First-principles data

Formula, Symmetry, System, Method, Remark, Work function [eV], measured
Co2AgCu, Cm, "(010) surface, 3.9 Å film", DFT-PBEsol, -, 4.45, -
orthorhombic titanium(III) oxychloride, "Pmmn, #59", "isolated sheet, 1 layer", r²SCAN+D3(BJ), doubtful, 5.13, -
cubic Mo2 Ta1 W1 (110) surface, "Fm-3m, #225", 9.0 Å film, DFT-PBEsol, -, 4.68, -
Bi2 In1 S2 Sb1 Te4, -, "substitutional Zr impurity at the Bi site (ZrBi) (site 2 of 2) in a sheet, 1 in 4", DFT-PBE, doubtful, 4.65, -
B20 nickel monosilicide (001) surface, -, 6.7 Å film, DFT-PBE, -, 4.60, NiSi (Pnma): work function = 4.82 eV
RuAl2, P-3m1, "(10-10) surface, 4.9 Å film", DFT-r2SCAN, -, 4.47, -
tantalum(V) oxide, -, "(010)-oriented film, about 13 Å thick, with S for the outermost O", DFT-PBE, -, 4.22, -
orthorhombic Ag2 O2 Pd1 (100) surface, "Immm, #71", 10.7 Å film, DFT-PBE, -, 4.86, -